{"formula": "ZnO", "case": "Te substituting for O (Te_O), spin state with total moment 1 μB for defect charge +1 and 0 μB for defect charge 0", "xc": "r2SCAN meta-GGA", "remark": "such energies were too low in their lab check", "vertical emission energy for radiative electron capture at charge state +1 [eV]": 0.59, "Franck-Condon photoionization energy for hole release from charge +1 [eV]": 0.67}
{"formula": "HBr adsorbed on bare amorphous HfO2", "case": "coverage 0.84 per nm², intact", "xc": "r2SCAN+rVV10", "remark": "one small patch, and a learned potential made the glass; at best metastable, as a reacted form is lower in r2SCAN+rVV10", "shortest Br(adsorbate)-Hf(surface) bond length [Å]": 2.93, "maximum adsorption-induced Br–H bond length change [Å]": 0.008}
{"formula": "amorphous indium-zinc oxide (1:1 In:Zn)", "case": "O atom (bonded to 3 In and 1 Zn at 2.02 to 2.44 Å), quenched structure 7, no defects", "xc": "LAK on r2SCAN geometries", "remark": "such values missed their lab check; a learned potential made the glass", "C_Q(¹⁷O) [MHz]": 2.71}
{"formula": "amorphous In-Ga-Zn-O (In:Ga:Zn = 1:4:1)", "case": "O atom (bonded to 2 Ga and 1 Zn; 3.58 Å from the defect) at an O vacancy holding two H (charge 0; as two H on metals; the missing O was bonded to 3 Ga and 1 Zn; nearest metals Ga at 1.7 Å, Ga at 2.0 Å, Ga at 2.4 Å, Zn at 2.7 Å and Ga at 3.5 Å)", "xc": "r2SCAN meta-GGA", "remark": "such values missed their lab check; a learned potential made the glass", "C_Q(¹⁷O) [MHz]": -4.45, "electric-field-gradient (EFG) asymmetry η": 0.84}
{"formula": "amorphous indium-gallium oxide (2:1 In:Ga)", "case": "O atom (bonded to 1 In and 2 Ga; 3.02 Å from the defect) at an O vacancy holding one H (charge +1; as H on metal; the missing O was bonded to 2 In and 2 Ga; nearest metals Ga at 2.0 Å, In at 2.0 Å, In at 2.2 Å, Ga at 2.5 Å and Ga at 3.7 Å)", "xc": "r2SCAN meta-GGA", "remark": "not checked against measurements; a learned potential made the glass; without the cell's charged background, about 0.2 eV higher per unit of positive charge; with the core hole its sign may differ", "O 1s binding energy shift without final-state effects, relative to the O average in the defect-free film [eV]": 0.01, "defect-induced initial-state shift in the O 1s binding energy of the same atom [eV]": 0.06}
{"formula": "monoclinic ZrO2", "sg": "P2_1/c", "case": "Cl–Ta defect pair (Cl_O–Ta_Zr), charge +1, spin 1/2, on the O site with 3 Zr at a mean 2.09 Å, about C1 symmetry, nucleus: Ta with 6 O at 2.03 to 2.20 Å and 1 Cl at 2.37 Å, part of the defect and with the most spin", "xc": "HSE06 hybrid DFT", "remark": "transition-metal guests' couplings missed their lab check; much of the isotropic part may be the PAW potential's error; the PAW potential made test molecules' isotropic parts too large; the orbital term is left out, and may be large; the isotropic part lacks core polarization; in a test radical the isotropic part was over 25% off the all-electron value", "smallest-magnitude principal value of the ¹⁸¹Ta hyperfine coupling tensor [MHz]": -316, "¹⁸¹Ta principal hyperfine constant of second-largest magnitude [MHz]": -417, "¹⁸¹Ta hyperfine tensor principal value of largest magnitude [MHz]": -518}
{"formula": "Mo(110) + 0.5 ML O (3-fold hollow, 2×1)", "case": "one impact of a neutral 50 eV Ar atom, perpendicular incidence, aimed 0.1 Å off the highest Mo atom, path 1.77 Å from O (1.1 Å above the top) and 1.78 Å from O (1.1 Å above the top), substrate at 0 K, at maximum force on the projectile", "xc": "r2SCAN+rVV10 on r2SCAN geometries", "remark": "not checked against measurements; one trajectory, not a mean", "relative potential energy (reference: substrate at rest, projectile far from the surface) [eV]": 34.68}
{"formula": "diamond-cubic Ge", "sg": "Fd-3m", "case": "B on Ge's site next to a vacancy of Ge, net spin 0 μB at charge -1 and 1 μB at charge -2", "xc": "DD-r2SCAN", "remark": "the spin is unsure; the pair isn't bound at some charges; depends on the cell's size; such values missed their lab check", "photoluminescence linewidth at 0 K for recombination of a conduction-band electron with the defect in charge state -1 [eV]": 0.06, "PL FWHM (0 K, hole capture, initial charge -2) [eV]": 0.04}
{"formula": "am-Ga2O3", "case": "O atom (neighbours Ga at 1.83 Å (which has 4 O), Ga at 1.88 Å (5 O), Ga at 2.03 Å (5 O)), quenched, defect-free, sample ID 5, 1 eV broadening applied, energy calibrant: measured ZnO peak", "xc": "LAK with a full core hole on r2SCAN geometries", "remark": "not checked against measurements; a learned potential made the glass", "oxygen K-edge photoabsorption cross section at peak 1 of 3 [Mb]": 0.97, "σ_peak (O K-edge, 2nd of 3 peaks) [Mb]": 0.80, "O K-edge NEXAFS cross section at the 3rd of 3 maxima [Mb]": 0.44}
{"formula": "the gas-phase ligand exchange MoO2F2 + SiH2I2 → MoO2FI + SiH2FI", "xc": "PW6B95-D3(BJ)//ωB97X-D3(BJ)", "remark": "not checked against measurements", "ΔH‡ (298 K, singlet path, vs. separated reactants) [kJ mol⁻¹]": 30.2}
{"formula": "second intermediate in the aqueous oxidation of the Ge-Si bond of Ge(OH)3-SiH3 (a cluster model of SiGe) by H2O2 with HF", "case": "3 further explicit waters, etchant at 1 mol/L, its parts already together, multistep oxidation; at this point: with the bond broken and nothing in its place", "xc": "B3LYP-D4/C-PCM", "distance between the central Ge and the leaving Si [Å]": 6.401}
{"formula": "potassium adatom on free-standing single-layer 1T-HfSe2", "xc": "rev-vdW-DF2", "stable defect charge q (E_F = midgap) [e]": 1}
{"formula": "Si0.5Ge0.5(100)-(2×1), with one Cl on each dimer atom", "case": "etch step (*Ge)GeCl3 + HCl(g) → *GeH + GeCl4(g) (HCl breaking the last Ge-Ge back bond; once the site has reacted with 2 Cl2), at the Ge that starts bonded to Cl at 2.17, Cl at 2.17, Cl at 2.18 and Ge at 2.57 Å, whose 2.57 Å bond breaks, 1.22 nm² cell", "xc": "r2SCAN+rVV10", "remark": "not checked against measurements; includes the strain of a crowded layer; may include the relief of strain in an etched pit; one random arrangement of the alloy", "overall reaction energy (isolated reactants to isolated products) [eV]": -1.53, "final-state energy relative to the separated reactants (products still adsorbed) [eV]": -1.84, "energy required to desorb the volatile reaction product [eV]": 0.31}
{"formula": "H-passivated Si(001)-2×1", "case": "reaction Si(SiH3)4(g) + H* → Si(SiH3)3* + SiH4(g) (exchange with a surface group; the two bonds swap partners) at a surface Si atom, 2.36 nm² supercell", "xc": "rev-vdW-DF2//r2SCAN+rVV10", "remark": "not checked against measurements", "initial-state adsorption energy ΔE_ads (negative if energetically favourable) [eV]": -0.60, "overall reaction energy ΔE (isolated reactants → isolated products) [eV]": -0.63, "energy change on going from infinitely separated reactants to surface-bound products, before any desorb [eV]": -0.66, "energy cost of releasing the product molecule from the surface into the gas phase [eV]": 0.04}
{"formula": "Mg at the Σ9 symmetric tilt GB in fcc Rh with boundary plane (114) and tilt axis [1-10]", "case": "solute in place of Rh, solute density per area 0.82 nm⁻²", "xc": "LAK + Landauer transport", "remark": "the same calculation in r2SCAN missed its lab check on pure metals' clean boundaries; may not be converged", "excess specific resistance relative to the clean boundary [fΩ m²]": 0.047, "RA [fΩ m²]": 0.446, "mean electron reflectivity [%]": 51.6, "Landauer conductance divided by cross-sectional area [×10¹⁵ S/m²]": 1.157}
{"formula": "amorphous Si3N4 at surface coverages of 4.3 nm⁻² for NH2 and 4.3 nm⁻² for NH", "case": "band of the rock of NH2 bonded to Si (3 modes per cell) at the reacting site before the step N-H* + Hf(NMe2)4 → N-Hf(NMe2)3* + HNMe2, cell area 1.2 nm²", "xc": "DFT (PBEsol)", "remark": "not checked against measurements; one small patch, and a learned potential made the glass", "out-of-plane IR intensity per cell [km/mol]": 8.2}
{"formula": "adsorbed SiH4 reacting with adsorbed Cl to give adsorbed SiH3 plus adsorbed HCl on the Si-terminated (10-12) surface of TaSi2 precovered with 9.2 Cl per nm²", "case": "surface cell area 1.53 nm²", "xc": "harmonic transition-state theory on r2SCAN+rVV10//rev-vdW-DF2", "remark": "the same calculation in rev-vdW-DF2 missed its lab check on clean surfaces' barriers; the surface itself rearranges; the layer rearranges into a higher form than its reference, and a lower one may exist; the layer has a lower arrangement that the search missed; the barrier may be too high, as the path starts above the reactants' lowest state; may include a further rebuilding of the surface; the layer is metastable; only an estimate, as no saddle converged", "log₁₀(k_−1/s⁻¹), reverse step, per site with θ = 1 for each reacting adsorbate, T = 300 °C": -13.6}
{"formula": "wurtzite ZnO with Cd on 25% of the cation sites", "case": "(0001) film at 0% biaxial strain, one quasi-random Zn36Cd12O48 cell, single domain", "xc": "r2SCAN meta-GGA", "remark": "not checked against measurements", "piezoelectric tensor element e33 [C/m2]": 1.39, "piezoelectric tensor element e31 [C/m2]": -0.65, "piezoelectric tensor element e15 [C/m2]": -0.51, "effective e31 of a clamped film [C/m2]": -1.46}
{"formula": "one silver atom incorporated on the silicon sublattice of ScSi at 2.1 Å below the scandium-terminated (010) face", "case": "c < a < b setting", "xc": "rev-vdW-DF2", "remark": "this method missed its lab check on pure metals", "substitutional energy of Ag at the Si site (μ_Ag and μ_Si from the pure solids) [eV]": 1.58, "impurity segregation energy, E(this site) − E(same site type 5.4 Å deep) [eV]": -0.20}
{"formula": "O in-diffusion at hexagonal MoSi2(10-11) with Si termination", "case": "O coverage 1.4 atoms/nm², from the most stable surface site to the most stable subsurface site up to 2.15 Å deep", "xc": "BEEF-vdW + harmonic transition-state theory on rescaled rev-vdW-DF2 geometries and vibrations", "remark": "not checked against measurements; the saddle leads to a state with a displaced host atom", "log10 k (k in s⁻¹) at 200 °C": -14.8, "log10 k (k in s⁻¹) at 300 °C": -9.9, "log10 k (k in s⁻¹) at 400 °C": -6.5}
{"formula": "amorphous In-Ga-Zn-O (In:Ga:Zn = 3:1:1)", "case": "In atom (bonded to 6 O; to 5 O without the defect; 2.48 Å from the defect) at interstitial H (charge -1; as a hydroxyl; nearest metals Ga at 2.4 Å, In at 2.5 Å, In at 2.6 Å, Ga at 2.9 Å and In at 3.1 Å)", "xc": "LAK on r2SCAN geometries", "remark": "such values missed their lab check, which had only other elements; a learned potential made the glass; it may ionize in a larger cell; metals trap two of the electrons, and in HSE06 such forms are almost never as stable as charge +1; includes a lasting rearrangement of the glass", "¹¹⁵In quadrupolar coupling constant C_Q [MHz]": -99}
{"formula": "wurtzite AlN with Y on 8.33% of the cation sites, with the dopants filling adjacent basal planes in turn", "case": "stress-free, Al44Y4N48 cell, uniform polarization reversal through the layered hexagonal structure", "xc": "DFT-LDA", "remark": "not checked against measurements", "energy barrier to polarisation reversal, ΔE_b [meV per formula unit]": 186.9, "relative energy of the reversed state (initial state = 0, dopants not redistributed) [meV per formula unit]": 0.0}
{"formula": "F-covered α-quartz SiO2(0001) (9.7 F nm⁻²) with 5.6 HF nm⁻² adsorbed", "case": "1.44 nm² surface cell", "xc": "r2SCAN+rVV10", "remark": "a rebuilt layer, which a real surface needn't reach", "mean Bader charge per added fluorine atom bonded to 1 Si [e]": -0.86, "d(F-Si), mean for added F bonded to 1 Si [Å]": 1.570}
{"formula": "amorphous indium-zinc oxide (2:1 In:Zn)", "case": "O atom (bonded to 3 In and 1 Zn; to 2 In and 2 Zn without the defect; 2.66 Å from the defect) at an O vacancy (charge +2; the missing O was bonded to 3 In; nearest metals In at 2.0 Å, In at 2.0 Å, In at 2.2 Å, In at 3.4 Å and In at 3.4 Å)", "xc": "r2SCAN meta-GGA", "remark": "not checked against measurements; a learned potential made the glass; without the cell's charged background, about 0.2 eV higher per unit of positive charge; with the core hole its sign may differ", "O 1s binding energy shift without final-state effects, relative to the O average in the defect-free film [eV]": -0.06, "defect-induced initial-state shift in the O 1s binding energy of the same atom [eV]": 0.07}